Relaxed structures from a DFT study of interstitial H near the interface of SiO2 on relaxed Si0.25Ge0.75(001)

They can include metastable forms and reference structures, such as a clean host or a free molecule. Learned potentials proposed many of the starting structures, and made any amorphous part.

A periodic cell (Ge70H5O72Si66, charge +1), relaxed in r2SCAN:
213
Lattice="11.2212 0 0 0 11.2212 0 0.0683 0.5976 30.4881" pbc="T T T"
O 10.575 5.58 0.123
O 10.943 0.369 0.259
O 3.526 11.092 0.367
Ge 6.644 1.165 0.503
Ge 1.658 7.425 0.465
O 5.346 9.31 0.487
Si 0.826 1.484 0.715
Si 4.784 4.859 0.698
Si 6.686 6.398 0.712
Si 9.994 10.357 0.792
Si 9.636 4.502 0.891
Si 2.511 0.156 1.615
Si 5.877 8.373 1.727
Ge 5.725 2.998 1.894
Ge 2.901 5.836 1.87
Ge 0.061 8.642 1.926
Ge 8.304 0.183 2.042
Ge 11.052 3.04 2.12
Ge 8.312 5.769 2.317
H 3.321 1.112 2.56
Ge 1.466 4.42 3.329
Ge 4.306 7.26 3.293
Ge 7.041 9.813 3.339
Ge 1.536 9.957 3.342
Ge 9.855 7.28 3.428
Ge 9.702 1.591 3.511
Ge 4.444 1.862 3.602
Ge 7.039 4.223 3.616
Ge 0.038 0.153 4.75
Ge 0.033 5.793 4.78
Ge 5.578 5.765 4.814
Si 2.928 8.607 4.763
Si 8.484 8.623 4.841
Ge 5.635 11.276 4.774
Si 2.817 3.098 4.851
Si 8.453 2.942 4.999
Ge 1.471 7.228 6.144
Ge 7.025 1.516 6.245
Ge 1.443 1.599 6.156
Si 4.195 4.425 6.245
Si 9.867 4.391 6.214
Ge 7.072 7.184 6.166
Si 4.209 9.975 6.194
Si 9.864 9.992 6.186
Ge 2.843 0.169 7.581
Ge 0.033 2.997 7.587
Ge 5.594 2.981 7.594
Ge 2.819 5.812 7.617
Ge 8.466 5.773 7.595
Ge 0.03 8.606 7.577
Ge 5.636 8.603 7.564
Ge 8.485 11.354 7.617
Ge 4.207 1.59 9.04
Ge 9.854 1.592 9.023
Ge 1.439 4.371 9.029
Ge 7.06 4.352 9.014
Ge 4.23 7.223 9.018
Ge 9.836 7.206 9.023
Ge 1.449 9.982 9.026
Ge 7.055 9.965 9.02
Si 2.844 3.007 10.422
Si 8.474 2.982 10.406
Ge 5.614 5.766 10.403
Ge 11.215 5.75 10.425
Si 2.857 8.605 10.421
Si 8.436 8.596 10.41
Ge 0.027 11.387 10.442
Ge 5.643 11.388 10.427
Ge 1.465 1.623 11.821
Ge 7.086 1.611 11.81
Si 9.821 4.34 11.801
Si 4.213 4.378 11.787
Ge 1.452 7.166 11.777
Ge 7.033 7.194 11.79
Si 4.239 9.978 11.781
Si 9.805 9.971 11.759
Ge 11.179 8.552 13.103
Ge 11.241 3.019 13.237
Ge 5.657 3.064 13.178
Ge 2.824 5.724 13.221
Ge 8.421 5.733 13.163
Ge 5.587 8.582 13.206
Ge 2.908 11.401 13.173
Ge 8.484 11.375 13.202
Ge 1.388 9.969 14.43
Ge 4.341 1.619 14.597
Ge 9.834 7.096 14.568
Ge 4.139 7.194 14.648
Ge 7.084 9.929 14.593
Ge 9.84 1.611 14.652
Ge 1.447 4.351 14.746
Ge 6.997 4.472 14.699
Si 8.506 8.533 15.941
Si 2.662 8.605 15.923
Si 8.426 3.032 15.999
Ge 0.079 11.354 15.964
Ge 5.754 11.373 16.009
Si 2.884 2.881 16.062
Ge 11.238 5.824 16.149
Ge 5.56 5.926 16.155
Ge 3.768 10.377 17.039
Si 2.037 0.866 17.134
Si 10.306 9.518 17.119
Si 7.212 1.558 17.345
Si 0.834 7.845 17.26
Si 4.264 4.306 17.402
Si 7.055 7.394 17.435
Ge 9.9 4.215 17.506
H 10.921 3.169 17.976
O 8.422 0.903 18.275
O 7.732 6.279 18.397
O 3.293 5.093 18.513
O 6.482 8.56 18.455
H 3.969 10.019 18.506
Si 5.55 2.672 18.556
O 9.887 9.94 18.657
O 1.857 0.804 18.791
O 1.03 7.722 18.906
O 4.361 1.619 18.987
Si 8.879 5.519 19.242
Si 9.002 11.089 19.379
Si 2.921 1.596 19.727
O 0.884 5.238 19.658
O 2.261 3.05 19.842
Si 2.371 4.633 19.768
O 9.942 6.636 19.771
O 6.251 3.165 19.93
Si 0.324 6.727 19.972
Si 6.644 9.169 19.952
O 7.695 10.389 20.04
O 9.96 0.628 20.463
O 8.157 4.849 20.538
O 5.199 9.7 20.491
Si 6.714 4.268 20.999
O 5.572 5.413 21.033
O 7.136 8.01 20.992
O 3.176 1.006 21.192
O 2.972 5.119 21.176
O 3.963 7.507 21.25
O 0.67 7.189 21.475
Si 4.218 5.976 21.699
Si 4.405 8.989 21.724
Si 10.545 11.47 21.937
O 3.109 9.822 22.187
O 10.025 9.958 22.153
O 0.933 11.446 22.18
O 6.854 3.504 22.403
Si 2.541 11.336 22.369
Si 6.919 7.984 22.602
O 5.519 8.775 22.913
O 9.9 1.247 23.027
O 6.876 6.466 23.144
Si 0.498 6.92 23.054
O 11.002 5.5 23.342
O 4.223 5.841 23.311
O 8.131 8.663 23.378
Si 9.646 9.146 23.484
O 10.746 8.011 23.72
O 3.08 0.63 23.809
O 1.92 6.996 23.8
Si 6.566 3.047 23.918
O 5.195 2.211 24.055
O 7.727 2.024 24.374
Si 9.338 1.964 24.358
O 9.884 3.461 24.376
Si 3.202 6.306 24.479
Si 10.132 5.014 24.614
Si 7.155 5.917 24.646
O 6.541 4.419 24.806
O 8.755 5.834 24.815
O 9.646 10.084 24.765
Si 4.072 1.369 24.854
O 2.799 5.005 25.334
O 3.914 7.385 25.445
O 9.83 1.222 25.716
O 3.184 2.428 25.682
O 6.515 6.983 25.701
O 4.737 11.564 25.938
O 10.978 5.221 25.973
Si 10.216 10.902 25.99
O 0.608 10.737 26.12
Si 3.218 3.868 26.386
Si 5.18 7.583 26.43
O 5.215 9.146 26.868
O 4.651 4.172 27.07
Si 4.497 10.567 27.2
O 9.561 10.291 27.344
O 2.893 10.414 27.407
Si 1.408 11.009 27.504
O 2.178 3.844 27.6
Si 10.721 5.09 27.55
O 1.322 1.368 27.789
O 5.001 6.703 27.784
O 9.223 5.597 27.932
O 10.907 3.546 28.055
Si 5.231 5.154 28.204
Si 1.141 2.868 28.323
O 6.794 4.755 28.347
O 0.583 6.058 28.286
O 5.053 11.151 28.636
Si 10.271 9.734 28.679
O 0.602 10.247 28.696
O 10.349 8.134 28.834
Si 8.071 5.438 29.049
Si 0.177 7.067 29.485
O 4.512 4.963 29.649
O 7.544 6.842 29.727
H 7.4 2.332 29.757
O 1.467 2.865 29.905
O 9.421 10.309 29.929
O 8.674 4.487 30.243
Si 5.086 11.325 30.259
H 2.735 9.051 30.442

A periodic cell (Ge70H5O72Si66, charge -1), relaxed in r2SCAN:
213
Lattice="11.2212 0 0 0 11.2212 0 0.0683 0.5976 30.4881" pbc="T T T"
O 10.544 5.601 0.15
O 11.051 0.328 0.306
Ge 6.687 1.166 0.515
Ge 1.682 7.424 0.513
O 5.338 9.323 0.498
O 3.566 11.215 0.533
Si 0.944 1.463 0.732
Si 4.805 4.823 0.748
Si 6.667 6.409 0.747
Si 10.062 10.361 0.844
Si 9.616 4.506 0.925
Si 5.866 8.39 1.738
Si 2.636 0.512 1.945
Ge 5.72 2.942 1.941
Ge 2.909 5.808 1.902
Ge 0.114 8.655 1.985
Ge 8.341 0.182 2.062
Ge 11.057 3.015 2.076
Ge 8.295 5.782 2.347
H 1.709 1.315 3.108
Ge 4.236 1.601 3.334
Ge 1.454 4.37 3.329
Ge 4.306 7.257 3.31
Ge 7.054 9.81 3.349
Ge 1.585 10.036 3.34
Ge 9.873 7.279 3.438
Ge 9.741 1.584 3.527
Ge 7.031 4.201 3.611
Si 2.849 2.97 4.739
Ge 5.616 11.311 4.707
Ge 0.035 0.094 4.771
Ge 5.564 5.73 4.816
Ge 0.045 5.773 4.777
Si 2.912 8.618 4.757
Si 8.484 8.606 4.85
Si 8.456 2.929 4.995
Ge 1.443 1.578 6.121
Ge 1.47 7.223 6.139
Ge 7.007 1.493 6.216
Si 4.148 4.355 6.186
Si 9.871 4.376 6.21
Ge 7.061 7.16 6.155
Si 4.236 9.975 6.162
Si 9.832 9.99 6.212
Ge 2.845 0.155 7.554
Ge 0.044 2.972 7.569
Ge 5.581 2.966 7.562
Ge 2.817 5.777 7.583
Ge 8.463 5.758 7.587
Ge 0.017 8.595 7.574
Ge 5.633 8.594 7.55
Ge 8.45 11.348 7.622
Ge 4.202 1.577 9.022
Ge 9.847 1.58 9.008
Ge 7.048 4.331 8.994
Ge 1.435 4.357 9.017
Ge 4.22 7.201 8.99
Ge 9.828 7.193 9.02
Ge 1.453 9.971 9.01
Ge 7.039 9.952 9.024
Si 2.842 2.995 10.412
Si 8.469 2.971 10.396
Ge 11.209 5.734 10.417
Ge 5.608 5.753 10.387
Si 2.853 8.587 10.408
Si 8.43 8.588 10.409
Ge 0.025 11.375 10.427
Ge 5.625 11.377 10.425
Ge 1.46 1.612 11.812
Ge 7.079 1.599 11.801
Si 9.813 4.33 11.797
Si 4.21 4.368 11.78
Ge 1.445 7.154 11.768
Ge 7.024 7.181 11.783
Si 4.229 9.965 11.778
Si 9.804 9.963 11.753
Ge 11.177 8.545 13.099
Ge 11.237 3.009 13.232
Ge 5.653 3.055 13.173
Ge 2.82 5.716 13.216
Ge 8.416 5.727 13.162
Ge 5.583 8.573 13.203
Ge 2.899 11.39 13.171
Ge 8.48 11.367 13.198
Ge 1.383 9.961 14.433
Ge 4.335 1.612 14.596
Ge 9.83 7.094 14.566
Ge 4.132 7.189 14.646
Ge 7.08 9.922 14.594
Ge 9.835 1.604 14.65
Ge 1.443 4.344 14.742
Ge 6.99 4.463 14.698
Si 8.507 8.533 15.948
Si 2.658 8.599 15.93
Si 8.421 3.023 16.003
Ge 0.079 11.352 15.971
Ge 5.753 11.369 16.015
Si 2.88 2.877 16.066
Ge 11.237 5.823 16.149
Ge 5.556 5.925 16.156
Ge 3.764 10.373 17.046
Si 2.037 0.863 17.145
Si 10.308 9.519 17.129
Si 0.832 7.841 17.268
Si 7.21 1.554 17.356
Si 4.259 4.307 17.405
Si 7.052 7.396 17.435
Ge 9.892 4.219 17.503
H 10.909 3.178 17.999
O 8.414 0.911 18.31
O 7.722 6.288 18.415
O 3.288 5.089 18.526
O 6.484 8.568 18.46
H 3.958 10.018 18.517
Si 5.549 2.679 18.56
O 9.898 9.951 18.673
O 1.86 0.81 18.809
O 1.028 7.72 18.92
O 4.362 1.627 19.005
Si 8.876 5.52 19.242
Si 9.01 11.093 19.399
Si 2.923 1.6 19.742
O 0.88 5.238 19.686
Si 2.369 4.637 19.784
O 9.937 6.637 19.781
O 2.261 3.054 19.874
O 6.246 3.172 19.941
Si 0.317 6.73 19.986
Si 6.649 9.169 19.957
O 7.713 10.378 20.065
O 9.965 0.635 20.488
O 8.156 4.853 20.544
O 5.209 9.714 20.499
Si 6.713 4.275 21.006
O 5.569 5.42 21.043
O 7.122 7.999 20.994
O 3.184 1.014 21.21
O 2.971 5.133 21.189
O 3.967 7.521 21.242
O 0.652 7.202 21.49
Si 4.218 5.992 21.706
Si 4.41 9 21.726
Si 10.556 11.493 21.966
O 3.114 9.83 22.191
O 10.033 9.986 22.193
O 0.947 11.463 22.204
O 6.858 3.516 22.412
Si 2.556 11.347 22.393
Si 6.915 7.98 22.604
O 5.521 8.781 22.915
O 9.922 1.282 23.051
Si 0.491 6.94 23.074
O 6.869 6.469 23.156
O 4.224 5.879 23.317
O 10.989 5.525 23.364
O 8.136 8.657 23.361
Si 9.639 9.162 23.513
O 10.751 8.039 23.746
O 3.108 0.624 23.831
O 1.921 7.019 23.801
Si 6.572 3.061 23.931
O 5.224 2.19 24.052
Si 9.366 1.987 24.396
O 7.756 2.068 24.389
O 9.937 3.474 24.439
Si 3.205 6.339 24.493
Si 10.137 5.041 24.655
Si 7.136 5.929 24.668
O 6.512 4.433 24.813
O 8.736 5.826 24.823
O 9.582 10.087 24.799
Si 4.097 1.376 24.882
O 2.808 5.034 25.333
O 3.914 7.427 25.448
O 9.827 1.215 25.741
O 3.207 2.466 25.656
O 6.5 7.01 25.706
O 10.975 5.306 26.001
Si 10.194 10.889 26.023
O 4.761 11.599 25.983
O 0.584 10.699 26.102
Si 3.213 3.893 26.394
Si 5.17 7.617 26.457
O 5.211 9.179 26.895
O 4.634 4.199 27.091
Si 4.494 10.605 27.26
O 9.554 10.292 27.382
O 2.882 10.44 27.359
Si 1.394 11.019 27.48
O 2.134 3.852 27.561
Si 10.709 5.127 27.583
O 1.27 1.386 27.692
O 4.979 6.722 27.789
O 9.209 5.635 27.942
O 10.874 3.561 28.016
Si 5.225 5.176 28.234
Si 1.103 2.868 28.296
O 6.794 4.793 28.329
O 0.582 6.059 28.336
Si 10.29 9.744 28.72
O 0.616 10.264 28.682
O 4.992 11.185 28.699
O 10.375 8.145 28.849
Si 8.06 5.469 29.071
Si 0.187 7.078 29.543
O 4.52 4.98 29.671
O 7.517 6.863 29.743
H 7.471 2.296 29.764
O 1.454 2.844 29.852
O 9.465 10.328 29.971
O 8.663 4.51 30.245
Si 5.038 11.382 30.356
H 2.748 9.039 30.45

A periodic cell (Ge70H5O72Si66, charge -1), relaxed in r2SCAN:
213
Lattice="11.2212 0 0 0 11.2212 0 0.0683 0.5976 30.4881" pbc="T T T"
O 10.629 5.513 0.071
O 3.702 0.114 0.193
O 11.194 0.316 0.368
Ge 1.743 7.377 0.419
O 5.372 9.357 0.436
Ge 6.795 1.184 0.48
Si 4.846 4.816 0.732
Si 6.713 6.411 0.726
Si 1.042 1.465 0.846
Si 9.679 4.482 0.897
Si 10.163 10.362 0.87
Si 2.934 0.339 1.665
Si 5.882 8.415 1.69
Ge 5.742 2.929 1.92
Ge 2.949 5.81 1.871
Ge 0.228 8.622 1.927
Ge 8.401 0.188 2.051
Ge 11.084 3.013 2.138
Ge 8.362 5.779 2.322
Ge 2.06 9.829 2.977
Ge 4.201 1.595 3.287
Ge 1.475 4.421 3.333
Ge 4.342 7.272 3.263
Ge 7.059 9.834 3.316
Ge 9.924 7.317 3.418
Ge 9.643 1.675 3.551
Ge 7.038 4.222 3.593
H 0.919 10.806 3.86
Ge 5.604 0.106 4.681
Si 2.826 2.985 4.728
Si 3.02 8.609 4.722
Ge 5.563 5.726 4.755
Ge 0.047 5.803 4.781
Si 8.478 8.617 4.823
Ge 10.993 0.239 4.901
Si 8.415 2.994 5.014
Ge 1.39 1.609 6.124
Ge 7.048 7.161 6.122
Ge 1.478 7.279 6.099
Ge 6.987 1.512 6.201
Si 4.157 4.361 6.157
Si 9.871 4.406 6.215
Si 4.252 9.997 6.158
Si 9.734 9.996 6.27
Ge 2.818 0.167 7.52
Ge 2.807 5.795 7.541
Ge 5.64 8.602 7.539
Ge 0.035 3.005 7.581
Ge 5.559 2.974 7.555
Ge 8.447 5.782 7.576
Ge 11.22 8.618 7.559
Ge 8.385 11.357 7.653
Ge 4.167 1.59 9.004
Ge 9.826 1.594 8.992
Ge 7.033 4.345 8.978
Ge 1.421 4.398 9.013
Ge 4.208 7.21 8.964
Ge 9.805 7.218 9.008
Ge 1.436 9.986 8.994
Ge 6.991 9.972 9.055
Si 2.822 3.018 10.395
Si 8.448 2.98 10.384
Ge 5.59 5.764 10.37
Ge 11.184 5.762 10.41
Si 2.834 8.594 10.389
Si 8.409 8.605 10.404
Ge 5.564 11.388 10.434
Ge 11.225 11.388 10.412
Si 9.787 9.975 11.744
Ge 1.44 1.627 11.794
Ge 7.05 1.608 11.785
Si 9.792 4.342 11.782
Si 4.195 4.379 11.766
Ge 1.423 7.171 11.761
Ge 7.005 7.19 11.769
Si 4.188 9.97 11.786
Ge 8.393 5.732 13.149
Ge 11.155 8.558 13.096
Ge 11.216 3.018 13.216
Ge 5.634 3.066 13.164
Ge 2.804 5.726 13.2
Ge 5.56 8.578 13.193
Ge 2.863 11.399 13.167
Ge 8.456 11.377 13.18
Ge 1.352 9.971 14.436
Ge 4.315 1.617 14.58
Ge 9.816 1.609 14.633
Ge 9.807 7.098 14.554
Ge 4.115 7.193 14.639
Ge 7.061 9.928 14.578
Ge 1.427 4.35 14.724
Ge 6.972 4.47 14.692
Si 8.483 8.535 15.935
Si 2.638 8.604 15.92
Si 2.861 2.882 16.05
Si 8.405 3.027 15.986
Ge 0.047 11.358 15.971
Ge 5.736 11.375 15.999
Ge 11.221 5.828 16.131
Ge 5.541 5.93 16.152
Ge 3.746 10.379 17.033
Si 2.014 0.869 17.127
Si 10.286 9.512 17.117
Si 7.204 1.551 17.34
Si 0.816 7.84 17.26
Si 4.251 4.3 17.387
Si 7.038 7.399 17.438
Ge 9.886 4.215 17.48
H 10.903 3.174 17.974
O 8.414 0.907 18.29
O 7.726 6.29 18.405
Si 5.538 2.667 18.539
O 3.295 5.074 18.527
O 6.472 8.555 18.483
H 3.945 10.025 18.506
O 9.858 9.921 18.664
O 1.839 0.814 18.792
O 1.017 7.706 18.912
O 4.353 1.61 18.979
Si 8.874 5.508 19.224
Si 8.99 11.081 19.381
Si 2.919 1.582 19.724
O 0.885 5.215 19.666
Si 2.376 4.621 19.781
O 9.939 6.611 19.784
O 2.273 3.039 19.889
O 6.214 3.167 19.928
Si 0.32 6.703 19.975
Si 6.64 9.17 19.973
O 7.681 10.399 20.057
O 9.959 0.599 20.473
O 8.152 4.828 20.518
O 5.197 9.695 20.525
Si 6.709 4.261 20.988
O 5.58 5.419 21.046
O 7.152 8.027 21.024
O 3.183 0.965 21.178
O 2.974 5.125 21.184
O 3.968 7.506 21.291
O 0.672 7.15 21.484
Si 4.225 5.969 21.718
Si 4.413 8.986 21.762
Si 10.546 11.44 21.944
O 3.117 9.816 22.234
O 10.052 9.921 22.172
O 0.936 11.441 22.184
O 6.865 3.495 22.39
Si 2.544 11.334 22.38
Si 6.939 7.996 22.633
O 5.532 8.775 22.945
O 9.881 1.204 23.032
Si 0.505 6.87 23.062
O 6.908 6.47 23.153
O 4.236 5.811 23.327
O 11.024 5.446 23.36
O 8.139 8.69 23.421
Si 9.674 9.124 23.516
O 10.738 7.951 23.72
O 3.07 0.665 23.806
O 1.929 6.957 23.807
Si 6.565 3.042 23.905
O 5.165 2.255 24.029
O 9.815 3.436 24.331
Si 9.306 1.927 24.354
O 7.692 1.974 24.355
Si 3.209 6.268 24.498
Si 10.134 4.967 24.626
Si 7.183 5.91 24.655
O 6.58 4.407 24.797
O 8.784 5.836 24.824
O 9.745 10.051 24.8
Si 4.083 1.379 24.854
O 2.803 4.963 25.342
O 3.924 7.352 25.451
O 9.806 1.206 25.715
O 3.211 2.404 25.739
O 6.529 6.972 25.698
O 4.805 11.554 25.87
O 10.979 5.098 25.985
Si 10.272 10.91 26.024
O 0.669 10.822 26.136
Si 3.234 3.856 26.43
Si 5.194 7.573 26.433
O 5.239 9.144 26.818
O 4.675 4.192 27.073
Si 4.578 10.591 27.171
O 9.638 10.298 27.381
O 2.972 10.489 27.39
Si 1.476 11.047 27.534
O 2.206 3.846 27.646
Si 10.737 5.067 27.578
O 5.021 6.711 27.789
O 1.348 1.388 27.875
O 9.237 5.581 27.927
O 10.952 3.554 28.155
Si 5.257 5.162 28.227
O 0.596 6.094 28.216
O 6.821 4.766 28.335
Si 1.191 2.885 28.435
O 5.214 11.171 28.554
Si 10.355 9.743 28.727
O 0.7 10.206 28.679
O 10.378 8.143 28.878
Si 8.092 5.444 29.064
Si 0.226 7.054 29.479
O 4.541 4.97 29.66
O 7.56 6.849 29.72
H 7.585 2.347 29.752
O 1.559 2.898 29.994
O 9.56 10.385 29.971
O 8.69 4.494 30.25
Si 5.23 11.394 30.19
H 2.819 8.956 30.315

A periodic cell (Ge70H5O72Si66, charge -1), relaxed in r2SCAN:
213
Lattice="11.2212 0 0 0 11.2212 0 0.0683 0.5976 30.4881" pbc="T T T"
O 10.584 5.508 0.03
O 3.67 0.153 0.254
O 11.183 0.341 0.36
Ge 1.714 7.352 0.367
O 5.346 9.377 0.447
Ge 6.78 1.187 0.484
Si 4.832 4.822 0.746
Si 6.688 6.428 0.727
Si 1.008 1.51 0.848
Si 9.644 4.503 0.893
Si 10.168 10.374 0.864
Si 2.875 0.406 1.716
Si 5.838 8.422 1.698
Ge 5.759 2.942 1.923
Ge 2.931 5.823 1.863
Ge 0.25 8.645 1.912
Ge 8.392 0.181 2.045
Ge 11.053 3.047 2.14
Ge 8.353 5.814 2.316
Ge 2.41 9.498 2.667
Ge 4.214 1.625 3.295
Ge 1.477 4.426 3.334
Ge 4.289 7.316 3.265
Ge 7.052 9.827 3.313
Ge 9.945 7.33 3.403
Ge 9.667 1.649 3.545
Ge 7.072 4.222 3.589
H 0.755 10.64 3.84
Ge 5.601 0.104 4.684
Si 2.849 3.007 4.734
Ge 5.57 5.718 4.736
Ge 11.099 0.215 4.847
Ge 0.06 5.814 4.783
Si 2.973 8.646 4.788
Si 8.488 8.613 4.809
Si 8.443 2.978 5.014
Ge 1.443 1.602 6.12
Ge 7.062 7.146 6.109
Ge 1.485 7.27 6.136
Ge 6.994 1.513 6.195
Si 4.191 4.362 6.165
Si 9.887 4.407 6.212
Si 4.266 9.995 6.185
Si 9.786 9.985 6.228
Ge 2.85 0.17 7.544
Ge 2.83 5.781 7.55
Ge 5.667 8.594 7.536
Ge 0.052 2.995 7.569
Ge 5.577 2.97 7.563
Ge 8.461 5.781 7.575
Ge 11.229 8.611 7.572
Ge 8.426 11.363 7.619
Ge 4.2 1.586 9.021
Ge 9.848 1.589 8.991
Ge 7.053 4.342 8.98
Ge 1.451 4.373 9.007
Ge 4.233 7.204 8.963
Ge 9.824 7.205 9.015
Ge 1.453 9.983 8.997
Ge 7.042 9.955 9.029
Si 2.846 3.007 10.408
Si 8.47 2.977 10.381
Ge 11.215 5.744 10.403
Ge 5.612 5.759 10.373
Si 2.858 8.589 10.384
Si 8.437 8.597 10.411
Ge 0.025 11.383 10.415
Ge 5.617 11.373 10.419
Si 9.811 9.97 11.749
Ge 1.461 1.619 11.8
Ge 7.079 1.601 11.784
Si 9.818 4.334 11.78
Si 4.216 4.377 11.771
Ge 1.45 7.161 11.755
Ge 7.025 7.186 11.773
Si 4.224 9.961 11.771
Ge 8.418 5.727 13.146
Ge 11.182 8.547 13.092
Ge 11.236 3.011 13.22
Ge 5.656 3.057 13.161
Ge 2.824 5.722 13.206
Ge 5.58 8.572 13.195
Ge 2.895 11.389 13.16
Ge 8.48 11.371 13.186
Ge 1.384 9.961 14.428
Ge 4.336 1.611 14.579
Ge 9.836 1.604 14.639
Ge 9.83 7.091 14.554
Ge 4.135 7.189 14.642
Ge 7.08 9.922 14.579
Ge 1.444 4.346 14.728
Ge 6.995 4.463 14.685
Si 8.5 8.526 15.934
Si 2.659 8.598 15.925
Si 2.879 2.874 16.049
Si 8.422 3.023 15.99
Ge 0.073 11.348 15.963
Ge 5.752 11.368 15.998
Ge 11.238 5.821 16.138
Ge 5.56 5.92 16.148
Ge 3.766 10.374 17.036
Si 2.034 0.862 17.128
Si 10.302 9.507 17.111
Si 7.211 1.55 17.338
Si 0.832 7.837 17.262
Si 4.263 4.296 17.386
Si 7.052 7.389 17.437
Ge 9.898 4.212 17.491
H 10.915 3.169 17.981
O 8.421 0.902 18.284
O 7.734 6.28 18.407
Si 5.549 2.668 18.544
O 3.302 5.08 18.515
O 6.481 8.545 18.478
H 3.964 10.024 18.508
O 9.871 9.919 18.655
O 1.857 0.807 18.792
O 1.027 7.715 18.916
O 4.367 1.614 18.997
Si 8.883 5.507 19.235
Si 8.998 11.075 19.373
Si 2.923 1.589 19.727
O 0.893 5.226 19.663
Si 2.382 4.627 19.77
O 9.946 6.618 19.782
O 2.271 3.045 19.863
O 6.24 3.18 19.92
Si 0.327 6.713 19.978
Si 6.645 9.164 19.968
O 7.69 10.391 20.047
O 9.967 0.594 20.464
O 8.161 4.84 20.536
O 5.201 9.694 20.512
Si 6.714 4.27 20.994
O 5.582 5.426 21.043
O 7.15 8.025 21.025
O 3.171 0.991 21.192
O 2.983 5.122 21.176
O 3.967 7.509 21.284
O 0.671 7.16 21.488
Si 4.225 5.974 21.716
Si 4.411 8.992 21.751
Si 10.541 11.437 21.94
O 3.114 9.825 22.213
O 10.046 9.918 22.169
O 0.929 11.442 22.191
O 6.848 3.499 22.395
Si 2.538 11.34 22.383
Si 6.931 8.002 22.635
O 5.527 8.788 22.938
O 9.86 1.199 23.018
Si 0.499 6.883 23.067
O 6.886 6.479 23.161
O 4.226 5.82 23.325
O 11.015 5.459 23.358
O 8.133 8.692 23.423
Si 9.666 9.132 23.52
O 10.734 7.964 23.729
O 3.068 0.654 23.814
O 1.923 6.971 23.81
Si 6.549 3.046 23.91
O 5.146 2.264 24.038
Si 9.282 1.932 24.334
O 9.766 3.448 24.268
O 7.668 1.966 24.35
Si 3.204 6.279 24.499
Si 10.107 4.966 24.606
Si 7.167 5.919 24.663
O 6.571 4.412 24.803
O 8.771 5.851 24.817
O 9.727 10.07 24.797
Si 4.07 1.383 24.864
O 2.793 4.975 25.338
O 3.919 7.365 25.45
O 9.798 1.231 25.699
O 3.185 2.409 25.734
O 6.517 6.978 25.71
O 4.794 11.568 25.89
O 10.94 5.046 25.974
Si 10.255 10.933 26.02
O 0.65 10.841 26.129
Si 3.206 3.861 26.428
Si 5.181 7.582 26.444
O 5.229 9.154 26.839
O 4.64 4.192 27.086
Si 4.556 10.599 27.187
O 9.619 10.328 27.379
O 2.949 10.478 27.373
Si 1.459 11.048 27.529
O 2.162 3.853 27.63
Si 10.694 5.037 27.566
O 4.996 6.712 27.794
O 1.347 1.386 27.888
O 9.196 5.553 27.92
O 10.916 3.531 28.156
Si 5.224 5.163 28.238
O 0.551 6.078 28.179
O 6.785 4.759 28.344
Si 1.166 2.885 28.432
O 5.153 11.193 28.582
Si 10.337 9.745 28.715
O 0.683 10.2 28.668
O 10.347 8.143 28.836
Si 8.058 5.437 29.069
Si 0.189 7.043 29.439
H 7.572 2.333 29.749
O 4.515 4.978 29.674
O 7.533 6.848 29.719
O 1.539 2.923 29.989
O 9.562 10.381 29.974
H 2.794 8.902 30.221
Si 5.18 11.418 30.221
O 8.649 4.491 30.262
